DFT results

Formula; Symmetry; Case; Method; Calculated band gap [eV]
In3AlGaP2As3; Pm; -2.4% uniaxial strain parallel to [001]; GLLB-SC; 1.02
Ag3ZrSe4; Pmm2; -; HSE; 0.00